The point defect V(In) (q = 0) in C2InSeZr4 [P-6m2, hexagonal] (32-atom cell, μ_i = μ_i(pure element)) was studied in r2SCAN+SOC, where its defect formation enthalpy ΔH_f equals 2.85 eV.
MgO2Sn [Fmm2, orthorhombic] was studied in HSE06 hybrid DFT, where its cell parameter a equals 5.395 Å, its b-axis lattice constant equals 16.13 Å and its lattice parameter c equals 9.307 Å.
Within PBEsol+DMFT, the (110) surface plane of CoFePt [I4mm, tetragonal] (3.8 Å thick) is found to have a largest paramagnetic-state d-shell local moment at long times of 2.812 Bohr magnetons and a largest equal-time local magnetic moment of any d shell of 2.963 Bohr magnetons.
The point defect Au(Al) (q = 0) (site 2 of 3) in AgAl4Au3La2 [P-4m2, tetragonal] (30-atom supercell) was studied in r2SCAN meta-GGA, where its average displacement of first-nearest-neighbor atoms away from the defect site equals 0.170 Å and its largest host-atom relaxation distance equals 0.175 Å.
Within r2SCAN meta-GGA, the point defect Hf(Ti) in Ge3Nb2Ti3 [P6_3/mcm, hexagonal] (1 in every 12 substituted) is found to have a substitution energy of -0.19 eV.
Y2Fe3Al [P63/mmc] was studied in GGA-PBEsol, where its C13 equals 70.20 GPa, its C33 equals 187.7 GPa, its C44 equals 33.90 GPa, its largest atomic spin magnetic moment equals 1.602 Bohr magnetons, its Hill-averaged Poisson ratio equals 0.319 and its polycrystalline P-wave velocity equals 5.130 km/s.
Within GGA-PBEsol, PtRu5 [P-62m, hexagonal] is found to have an electronic density of states near the Fermi level (within about 0.4 eV) of 0.919 states/eV per atom.
Within PBEsol+DMFT, Pd substituting for Cu in MgCu2SiS4 [Pmn21] (1 in 8) is found to have a largest paramagnetic-state d-shell local moment at long times of 0.023 Bohr magnetons and a largest equal-time local magnetic moment of any d shell of 0.402 Bohr magnetons.
Within DFT-LDA, the point defect As(P) (site 1 of 3) in Ce2Fe12P7 [P-6, hexagonal] (1 in every 14 substituted) (remark: doubtful: it includes the strain energy of another functional's geometry) is found to have a substitution energy of 1.68 eV.
Within GGA-PBEsol, Co substituting for Ni (site 1 of 4) in Ti4Ni4Ge3Si5 [Pm] (1 in 8) is found to have a substitution energy of 0.04 eV.
Within GGA-PBEsol, the (100) surface plane of Co3Pd [I4/mmm, tetragonal] (3.6 Å thick) is found to have a surface formation energy of 2.38 J/m2.
Within HSE06 hybrid DFT, the (11-20) surface plane of CuLa2Si [R3m, rhombohedral] (6.3 Å thick) is found to have a work function of 3.01 eV.
Within r2SCAN meta-GGA, BaCuScSe3 [Cmcm, orthorhombic] is found to have a formation energy of -1.74 eV atom⁻¹.
Within HSE12s, AsBaO8PTi [P3, trigonal] (remark: doubtful: it includes the strain energy of another functional's geometry) is found to have a mixing enthalpy with respect to P-3 BaTiAs2O8 and P-3 BaTiP2O8 of 4.900 meV atom⁻¹.
Within r2SCAN meta-GGA, As3Ca3Cu6PSb2 [P31m, trigonal] is found to have a mean atomic volume of 20.1 Å^3/atom.
Ti3Nb2W2N7 [P3m1] was studied in GGA-PBEsol, where its bulk modulus B_0 equals 327 GPa.
Within optB88-vdW, the point defect P(N) (next to 3 Hf and 3 Nb) in HfN2Nb [P-6m2, hexagonal] (1 in every 24 substituted) is found to have an electronic density of states near the Fermi level (within about 0.4 eV) of 0.308 states/eV per atom.
Within r2SCAN+SOC, In substituting for Pd (site 2 of 2) in D024 TiPd3 [P63/mmc] (1 in 36) (remark: doubtful: it includes the strain energy of another functional's geometry) is found to have a substitution energy of 0.73 eV.
The (10-11) surface of Sr4S3 [R-3m] (7.3 Å film) was studied in r2SCAN+SOC (remark: doubtful), where its electronic density of states near the Fermi level (within about 0.2 eV) equals 0.468 states/eV per atom.
The point defect Ga(Nb) (4-fold site) in Nb3Si2 [P4/mbm, tetragonal] (1 in every 18 substituted) was studied in AM05 (remark: doubtful: it includes the strain energy of another functional's geometry), where its substitution energy equals 0.94 eV.
The (100) surface plane of BeSe3Te2Zn4 [Imm2, orthorhombic] (6.1 Å thick) was studied in PET-OMAD-S+D3(BJ) (machine-learned potential), where its surface formation energy equals 0.65 J/m2.
Within PBEsol+SOC, the (101) surface plane of AlMn [P4/mmm, tetragonal] (6.4 Å thick) is found to have an electronic density of states near the Fermi level (within about 0.2 eV) of 0.763 states/eV per atom, a largest atomic spin magnetic moment of 2.748 Bohr magnetons and a largest magnitude of the atomic orbital moment μ_L of 0.017 Bohr magnetons.
Within r2SCAN meta-GGA, CrMo3N6Ta2 [C2/m, monoclinic] is found to have an electronic density of states near the Fermi level (within about 0.4 eV) of 0.396 states/eV per atom.
A two-dimensional (2D) nanosheet of Bi3InSb2Te9 was studied in GGA-PBEsol (remark: doubtful), where its conduction band minimum below the vacuum level equals 4.54 eV.